Computed values

| formula | space group | case | functional | remark | result |
|---|---|---|---|---|---|
| cubic hafnium tungstate | - | Al on the Hf site | r²SCAN with HSE06 band edges | further charges may be stable | transition level above valence band (0/-1) 1.76 eV; transition level below conduction band (0/-1) 3.68 eV |
| orthorhombic AgTmSe$_2$ | #19 | Mg on the Tm site | DFT-HSE06 | 4f levels left out | transition level above valence band (0/-1) 0.03 eV; transition level below conduction band (0/-1) 2.02 eV |
| Cs2HfF6 | P-3m1 | Al on Hf's site | r²SCAN with HSE06 band edges | further charges may be stable | transition level above valence band (0/-1) 3.89 eV; transition level below conduction band (0/-1) 5.68 eV |
| Si2(CN2)N2 | Aea2 | interstitial Fe | DFT-HSE06 | - | transition level above valence band (+2/+1) 2.23 eV; transition level below conduction band (+2/+1) 3.56 eV; transition level above valence band (+1/0) 3.39 eV; transition level below conduction band (+1/0) 2.40 eV; transition level above valence band (0/-1) 3.82 eV; transition level below conduction band (0/-1) 1.97 eV |